low-density amorphous InGaZnO₄ (5.24 g/cm³) containing one interstitial O₂ molecule, charge -2, as a peroxide ion, with O bonded to Ga at 1.93 Å, Zn at 2.10 Å, and O bonded to Zn at 2.02 Å, Ga at 2.06 Å; r²SCAN (remark: a learned potential made the glass); d_O–O: 1.471 Å; highest harmonic wavenumber of the defect with the host atoms frozen: 888 cm^-1; average net Bader charge on that O: -0.72 e